We ran r2SCAN+rVV10 on Zr2TiO4 in No. 69 (remark: doubtful: it includes the strain energy of another functional's geometry) and found that its energy relative to the composition-weighted average of Ti3O4 and Zr3O4 in their I4/mmm forms is 21.86 meV atom⁻¹.